Simulation summary

With HISS+SOC, we obtain for the (010) surface of SrCuInSe3 (space group P21/m) (8.1 Å film) a calculated smallest direct gap of 2.585 eV.

Calculations on SrH2S2 (space group P-3m1) with HSE06+D3 yield a calculated smallest direct gap of 4.830 eV and a hole mass (harmonic mean over directions) of 0.878 m_e.

Calculations on a (110)-oriented surface of ordered Mg$_{0.5}$Cd$_{0.5}$S$_{0.5}$Se$_{0.5}$ (space group No. 123) (10.9-Å-thick slab) with PBEsol+D3(BJ) (remark: doubtful: the gap is so narrow that the bands may be crossed or inverted) yield a calculated smallest direct gap of 0.908 eV.

Calculations on a (11-20)-oriented surface of Ca$_2$SF$_2$ (space group No. 164) (9.7-Å-thick slab) with SG4 yield a calculated smallest direct gap of 3.116 eV.

With DFT-HSE06, we obtain for a (11-20)-oriented surface of ordered Hg$_{0.4}$Zn$_{0.6}$Se$_{0.4}$Te$_{0.6}$ (space group No. 160) (8.6-Å-thick slab) a calculated smallest direct gap of 1.808 eV.

Calculations on a (010)-oriented surface of Cs$_2$BaI$_4$ (space group No. 12) (10.1-Å-thick slab) with DFT-PBEsol yield a calculated smallest direct gap of 3.433 eV.

Calculations on a (010)-oriented surface of In$_2$B$_2$As$_3$Sb (space group No. 8) (3.7-Å-thick slab) with HSEsol yield a calculated smallest direct gap of 1.905 eV.

Calculations on the (100) surface of RaBe2P2 (space group I4/mmm) (11.3 Å film) with HISS yield a calculated smallest direct gap of 1.170 eV.